{"compound": "hexagonal Rb₂NaP", "space_group": "P6₃/mmc, #194", "system": "(0001) biaxial strain, ε = -0.75%", "method": "DFT-r2SCAN", "atomic volume [A^3/atom]": 33.6}
{"compound": "rhombohedral Ti₂AgAl₃", "space_group": "R3̄m, #166", "method": "DFT-r2SCAN", "magnetic moment per atom [μB/atom]": 0.31}
{"compound": "tetragonal ordered ZnGe₀.₅Si₀.₅N₂", "space_group": "I4̄2m, #121", "system": "ε_[001] = -2%, uniaxial", "method": "PET-OMat-S (machine-learned potential)", "atomic volume [A^3/atom]": 11.0}
{"compound": "trigonal ordered Ba₀.₂₅Ca₀.₇₅Al₂", "space_group": "P3m1, #156", "method": "DFT-r2SCAN", "e-ph resistivity at 300 K (I ∥ ab) [μΩ cm]": 25.00, "phonon contribution to the c-axis resistivity at 300 K [μΩ cm]": 42.61, "electron-phonon mass enhancement parameter λ": 0.459, "mean free path l_e of conduction electrons at 300 K [nm]": 6.481}
{"compound": "CaMg3Au4", "space_group": "P4/mmm", "method": "PET-MAD-S 1.6 (machine-learned potential)", "second-order elastic constant C44 [GPa]": 29.06, "ν (Hill average)": 0.348, "longitudinal sound speed in the polycrystalline material [km s⁻¹]": 3.227, "polycrystalline transverse sound velocity [km s⁻¹]": 1.556, "elastic Debye temperature θ_D [K]": 194.5}
{"compound": "ZrIr2Zn", "space_group": "P4/mmm", "system": "-0.75% biaxial strain in the (110) plane", "method": "DFT-r2SCAN", "a-axis lattice constant [angstrom]": 4.168, "c-axis length [angstrom]": 3.538, "ρ_calc [g/cc]": 14.62, "⟨d_NN⟩ [angstrom]": 2.734, "min. Zr–1NN distance [angstrom]": 2.734, "longest center-to-vertex distance in the Zr coordination polyhedron [angstrom]": 2.967}
{"compound": "orthorhombic BiAsS₃", "space_group": "Pmn2₁, #31", "method": "vdW-DF-cx", "remark": "doubtful: it includes the strain energy of another functional's geometry", "mixing energy relative to As₂S₃ and Bi₂S₃ in the Pnma structure [meV per atom]": 42.06}
{"compound": "trigonal Zr₂Sn₃S₇Se₃", "space_group": "P3m1, #156", "method": "rVV10", "formation energy [eV per atom]": -0.88}
{"compound": "monoclinic ordered InSn₀.₅Ge₀.₅Se₂", "space_group": "P2/m, #10", "method": "WC", "density of electronic states g(E) within roughly 0.2 eV on either side of the Fermi level [states/eV per atom]": 0.436}
{"compound": "PtCoO2", "space_group": "R-3m", "system": "+1.5% biaxial strain in the (10-10) plane", "method": "DFT-r2SCAN", "relative change in the (101̄0) interplanar spacing [%]": -1.147}
{"compound": "trigonal Ta₃V₂CN₄", "space_group": "P3m1, #156", "method": "DFT-PBEsol", "atomic volume [A^3/atom]": 9.9}
{"compound": "trigonal barium metatantalate", "space_group": "P3̄1m, #162", "method": "DFT-PBEsol", "orientationally averaged effective hole mass (harmonic average) [mₑ]": 1.057, "Hill shear modulus [GPa]": 38.17, "modulus of elasticity (Hill average) [GPa]": 101.1, "second-order elastic constant C11 [GPa]": 220.3, "second-order elastic constant C12 [GPa]": 118.7}